crystal & symmetry & method & remark & result & measured \\
\hline
As$_{2}$GdNi$_{4}$ & P4$_{2}$/mnm, #136 & r²SCAN & - & largest atomic moment 7.04 μB; magnetisation 0.00 T; size of the spin polarisation at Fermi level 0.0 %; lead of parallel spins over the best other order -7 meV per magnetic atom & - \\
LaPRu$_{2}$ & Cmcm, #63 & r²SCAN & the magnetic order is undecided & largest atomic moment 0.32 μB; lead of parallel spins over the best other order -4 meV per magnetic atom & - \\
L21 Co$_{2}$FeGe & - & r²SCAN & - & largest atomic moment 3.12 μB; magnetisation 1.51 T; size of the spin polarisation at Fermi level 100 %; lead of parallel spins over the best other order 179 meV per magnetic atom & saturation moment per atom 1.48 μB (Heusler) \\
CeB2C & R-3m & r2SCAN+rVV10 & - & largest atomic moment 0.57 μB; magnetisation 0.00 T; size of the spin polarisation at Fermi level 0.0 %; lead of parallel spins over the best other order -10 meV per magnetic atom & - \\
CoNi$_{2}$Ta & Ama2, #40 & r²SCAN & - & largest atomic moment 0.98 μB; magnetisation 0.00 T; size of the spin polarisation at Fermi level 0.0 %; lead of parallel spins over the best other order -31 meV per magnetic atom & - \\
SrCoN & P42/mmc & r2SCAN+rVV10 & - & largest atomic moment 1.42 μB; magnetisation 0.00 T; size of the spin polarisation at Fermi level 0.0 %; lead of parallel spins over the best other order -305 meV per magnetic atom & - \\
Ba2PbMnO6 & Fm-3m & r2SCAN+U & the magnetic order is undecided & largest atomic moment 2.68 μB; magnetisation 0.00 T; lead of parallel spins over the best other order 0.0 meV per magnetic atom & - \\
Hf$_{2}$Hg$_{2}$U & I4/mmm, #139 & r²SCAN & - & largest atomic moment 2.22 μB; magnetisation 0.00 T; size of the spin polarisation at Fermi level 0.0 %; lead of parallel spins over the best other order -38 meV per magnetic atom & - \\
HMg$_{4}$Pr$_{4}$ & P4/mmm, #123 & r²SCAN & 4f moments left out; the magnetic order is undecided & largest atomic moment 0.09 μB; magnetisation 0.01 T; size of the spin polarisation at Fermi level 12 %; lead of parallel spins over the best other order 3.9 meV per magnetic atom & - \\
Ca$_{2}$Gd$_{3}$Pt$_{2}$Sb & I$\bar{4}$2m, #121 & r²SCAN & - & largest atomic moment 7.25 μB; magnetisation 1.26 T; size of the spin polarisation at Fermi level 12 %; lead of parallel spins over the best other order 6 meV per magnetic atom & - \\
Ge$_{3}$Np & Pm$\bar{3}$m, #221 & r²SCAN & - & largest atomic moment 3.36 μB; magnetisation 0.00 T; size of the spin polarisation at Fermi level 0.0 %; lead of parallel spins over the best other order -189 meV per magnetic atom & - \\
AcI$_{2}$ & P$\bar{3}$m1, #164 & r2SCAN+rVV10 & the magnetic order is undecided & largest atomic moment 0.12 μB; magnetisation 0.04 T; size of the spin polarisation at Fermi level 17 %; lead of parallel spins over the best other order 2 meV per magnetic atom & - \\